Computed values

[r²SCAN] Ca₃La₂Si₄ (No. 62): mean Bader basin volume (Ca) = 14.8 Å³, mean Bader basin volume (La) = 25.6 Å³, mean Bader basin volume (Si) = 35.1 Å³
[r²SCAN] Ti₄TaCo (No. 65): nearest neighbours (Ti–Co) = 2.51 Å, nearest neighbours (Ta–Co) = 2.74 Å, nearest neighbours (Ti–Ti) = 2.79 Å
[r²SCAN+U] CsSrNpBr₆ (No. 163): mean Bader charge (Cs) = 0.89 e, mean Bader charge (Sr) = 1.60 e, mean Bader charge (Np) = 2.01 e, mean Bader charge (Br) = -0.75 e
[r²SCAN] YCuOS (No. 59): field gradient Vzz (Y) = 4.26 ×10²¹ V/m², field gradient's asymmetry (Y) = 0.51, field gradient Vzz (Cu) = 1.25 ×10²¹ V/m², field gradient's asymmetry (Cu) = 0.96, quadrupole coupling size (Cu) = 6.63 MHz, highest NQR line (Cu) = 3.79 MHz
[r²SCAN shifted to the HSE06 gap] KTl₂GaF₆ (No. 225): refractive index at long wavelengths = 1.68, electronic permittivity = 2.82, refractive index at 589 nm = 1.70, Abbe number = 39, onset of direct absorption at 1 per μm = 5.89 eV, computed onset above band gap = 0.00 eV
[HSE] Au4PbP10 (R3m): computed least direct gap = 1.45 eV, computed band gap with spin-orbit coupling = 0.52 eV, computed least direct gap with spin-orbit coupling = 1.38 eV
[r²SCAN+U+rVV10] AgCuNpCl₆ (No. 163): sizes of spin moments (with spin-orbit coupling, Np) = 2.74 μB, net spin moment (with spin-orbit coupling) = 2.87 μB per formula unit
[r²SCAN] scheelite-type LuVO₄: bulk over shear modulus = 2.47, longitudinal sound speed = 5.99 km/s, transverse sound speed = 3.07 km/s, mean sound speed = 3.44 km/s, Debye temperature = 456 K, minimum lattice thermal conductivity = 1.3 W/(m K)